* reaction Ru(hfac)2(CO)2(g) + 11 HCHO(g) → Ru(s) + 3 C2H4(g) + 17 CO(g) + 12 HF(g), hfac: hexafluoroacetylacetonate: r2SCAN+rVV10//rev-vdW-DF2 (remark: this method missed its lab check, putting depositions too far uphill) electronic reaction energy 6.31 eV, reaction free energy with each gas at 1 bar (200 °C) -9.39 eV, reaction free energy with each gas at 1 bar (300 °C) -12.45 eV, reaction free energy with each gas at 1 bar (400 °C) -15.49 eV
* reaction MoF5(g) + 13 SiHCl3(g) → MoSi2(s) + 27/4 SiCl4(g) + 4 SiCl3F(g) + 1/4 SiF4(g) + 13/2 H2(g): r2SCAN+rVV10//rev-vdW-DF2 (remark: this method missed its lab check, putting depositions too far uphill) electronic reaction energy -7.29 eV, reaction free energy with each gas at 1 bar (200 °C) -8.27 eV, reaction free energy with each gas at 1 bar (300 °C) -8.43 eV, reaction free energy with each gas at 1 bar (400 °C) -8.59 eV
* the reaction W((CH3)3CN)2(N(CH3)2)2(g) + 2 (CH3)2NNH2(g) → W(s) + 4 HN(CH3)2(g) + 3 CH3NCH2(g) + CH3CN(g): optB88-vdW//rev-vdW-DF2 (remark: this method missed its lab check, putting depositions too far uphill) electronic reaction energy 3.53 eV, reaction free energy with each gas at 1 bar (200 °C) -0.83 eV, reaction free energy with each gas at 1 bar (300 °C) -1.65 eV, reaction free energy with each gas at 1 bar (400 °C) -2.47 eV
* the reaction Cu(P(CH3)3)Cp(g) + 17/2 H2O2(g) → Cu(s) + P(CH3)3(g) + CO2(g) + 4 CO(g) + 11 H2O(g): optB88-vdW//rev-vdW-DF2 (remark: this method missed its lab check, putting depositions too far uphill) electronic reaction energy -22.82 eV, reaction free energy with each gas at 1 bar (200 °C) -28.39 eV, reaction free energy with each gas at 1 bar (300 °C) -29.46 eV, reaction free energy with each gas at 1 bar (400 °C) -30.50 eV
* the reaction Ir(CH2CHCH2)(CO)3(g) + 9 H2O(g) → Ir(s) + 6 CO2(g) + 23/2 H2(g): r2SCAN+rVV10//rev-vdW-DF2 (remark: this method missed its lab check, putting depositions too far uphill) electronic reaction energy 3.05 eV, reaction free energy with each gas at 1 bar (200 °C) -2.46 eV, reaction free energy with each gas at 1 bar (300 °C) -3.20 eV, reaction free energy with each gas at 1 bar (400 °C) -3.96 eV
* the reaction MoH2Cp2(g) + 2/3 CH3OH(g) → Mo(s) + 10/3 CH3CCH(g) + 2/3 HCHO(g): RPBE//rev-vdW-DF2 (remark: this method missed its lab check, putting depositions too far uphill) electronic reaction energy 4.16 eV, reaction free energy with each gas at 1 bar (200 °C) 1.77 eV, reaction free energy with each gas at 1 bar (300 °C) 1.30 eV, reaction free energy with each gas at 1 bar (400 °C) 0.84 eV
* reaction Co(iPr-dad)2(g) + Si2H6(g) → CoSi2(s) + 2 iPr-dad(g) + 3 H2(g), iPr-dad: 1,4-diisopropyl-1,4-diazabutadiene: r2SCAN+rVV10//rev-vdW-DF2 (remark: this method missed its lab check, putting depositions too far uphill) electronic reaction energy -0.80 eV, reaction free energy with each gas at 1 bar (200 °C) -2.80 eV, reaction free energy with each gas at 1 bar (300 °C) -3.18 eV, reaction free energy with each gas at 1 bar (400 °C) -3.56 eV
* reaction Pt(acac)2(g) + 16 N2O(g) → Pt(s) + 10 CO2(g) + 7 H2(g) + 16 N2(g), acac: acetylacetonate: RPBE//rev-vdW-DF2 (remark: this method missed its lab check, putting depositions too far uphill) electronic reaction energy -37.66 eV, reaction free energy with each gas at 1 bar (200 °C) -50.23 eV, reaction free energy with each gas at 1 bar (300 °C) -52.41 eV, reaction free energy with each gas at 1 bar (400 °C) -54.64 eV
* reaction 5 Al(CH3CH(CH2)CH3)3(g) + Ni(Me-amd)2(g) → NiAl3(s) + 2 Al(CH3CH(CH2)CH3)2(Me-amd)(g) + 11 CH3C(CH2)CH3(g) + 11/2 H2(g), Me-amd: N,N'-dimethylacetamidinate: r2SCAN+rVV10//rev-vdW-DF2 (remark: this method missed its lab check, putting depositions too far uphill) electronic reaction energy 2.85 eV, reaction free energy with each gas at 1 bar (200 °C) -7.23 eV, reaction free energy with each gas at 1 bar (300 °C) -9.01 eV, reaction free energy with each gas at 1 bar (400 °C) -10.80 eV
* deposition reaction Rh(CH2CHCH2)(CO)2 + 8 H2O → Rh + 5 CO2 + 21/2 H2 (solid Rh, all other species gaseous): RPBE//rev-vdW-DF2 (remark: this method missed its lab check, putting depositions too far uphill) electronic reaction energy 2.38 eV, reaction free energy with each gas at 1 bar (200 °C) -2.43 eV, reaction free energy with each gas at 1 bar (300 °C) -3.05 eV, reaction free energy with each gas at 1 bar (400 °C) -3.71 eV
* reaction Ti(N(CH3)2)3Cp(g) + 25/8 SiH2I2(g) → TiSi(s) + SiI4(g) + 3 CH3NCH2(g) + 5/2 C2H4(g) + 9/8 SiI2(g) + 17/8 H2(g): rev-vdW-DF2 (remark: this method missed its lab check, putting depositions too far uphill) electronic reaction energy 5.50 eV, reaction free energy with each gas at 1 bar (200 °C) 1.24 eV, reaction free energy with each gas at 1 bar (300 °C) 0.42 eV, reaction free energy with each gas at 1 bar (400 °C) -0.39 eV
* reaction Ni(iPr-dad)2(g) + 3/4 [AlH(CH3)2]2(g) → NiAl(s) + 1/2 Al(CH3)3(g) + 4 CH3CH(CH3)NCH2(g) + 1/2 CH3CCH(g), iPr-dad: 1,4-diisopropyl-1,4-diazabutadiene: RPBE//rev-vdW-DF2 (remark: this method missed its lab check, putting depositions too far uphill) electronic reaction energy 0.04 eV, reaction free energy with each gas at 1 bar (200 °C) -2.88 eV, reaction free energy with each gas at 1 bar (300 °C) -3.46 eV, reaction free energy with each gas at 1 bar (400 °C) -4.03 eV
* reaction Ti(CH3CH(CH3)O)4(g) + 2 SiH4(g) → TiSi2(s) + 3 CH3C(CH3)O(g) + C2H2(g) + CO(g) + 8 H2(g): optB88-vdW//rev-vdW-DF2 (remark: this method missed its lab check, putting depositions too far uphill) electronic reaction energy 10.00 eV, reaction free energy with each gas at 1 bar (200 °C) 2.12 eV, reaction free energy with each gas at 1 bar (300 °C) 0.75 eV, reaction free energy with each gas at 1 bar (400 °C) -0.63 eV
* reaction TiCpCl3(g) + 11/6 (CH3)2NNH2(g) → TiN(s) + CpH(g) + 11/6 CH3NCH2(g) + 1/6 N2(g) + 3 HCl(g) + 1/2 NH3(g): rev-vdW-DF2 (remark: this method missed its lab check, putting depositions too far uphill) electronic reaction energy 1.64 eV, reaction free energy with each gas at 1 bar (200 °C) -1.43 eV, reaction free energy with each gas at 1 bar (300 °C) -1.95 eV, reaction free energy with each gas at 1 bar (400 °C) -2.47 eV
* reaction Ni(tmeda)Cl2(g) + 4/21 O3(g) → Ni(s) + 6/7 tmeda(g) + 2/7 HCN(g) + 4/7 CO(g) + 2 HCl(g), tmeda: tetramethylethylenediamine: r2SCAN+rVV10//rev-vdW-DF2 (remark: this method missed its lab check, putting depositions too far uphill) electronic reaction energy 1.50 eV, reaction free energy with each gas at 1 bar (200 °C) -0.77 eV, reaction free energy with each gas at 1 bar (300 °C) -1.18 eV, reaction free energy with each gas at 1 bar (400 °C) -1.58 eV
* the reaction ScCp3(g) + SiH4(g) → ScSi(s) + 3 CpH(g) + 1/2 H2(g): rev-vdW-DF2 (remark: this method missed its lab check, putting depositions too far uphill) electronic reaction energy 1.37 eV, reaction free energy with each gas at 1 bar (200 °C) 0.30 eV, reaction free energy with each gas at 1 bar (300 °C) 0.06 eV, reaction free energy with each gas at 1 bar (400 °C) -0.17 eV
* reaction 5 Al(CH3CH(CH2)CH3)3(g) + Ti(N(CH3)2)2Cl2(g) → Al3Ti(s) + 2 AlCl(g) + 15 CH3C(CH2)CH3(g) + 2 CH3NCH2(g) + 17/2 H2(g): RPBE//rev-vdW-DF2 (remark: this method missed its lab check, putting depositions too far uphill) electronic reaction energy 11.59 eV, reaction free energy with each gas at 1 bar (200 °C) -5.94 eV, reaction free energy with each gas at 1 bar (300 °C) -9.05 eV, reaction free energy with each gas at 1 bar (400 °C) -12.17 eV
* reaction Zr(N(CH3)2)3Cp(g) + 4 SiH3Cl(g) → ZrSi2(s) + CpH(g) + 3 CH3NCH2(g) + 2 SiCl2(g) + 7 H2(g): RPBE//rev-vdW-DF2 (remark: this method missed its lab check, putting depositions too far uphill) electronic reaction energy 5.71 eV, reaction free energy with each gas at 1 bar (200 °C) -0.02 eV, reaction free energy with each gas at 1 bar (300 °C) -1.05 eV, reaction free energy with each gas at 1 bar (400 °C) -2.10 eV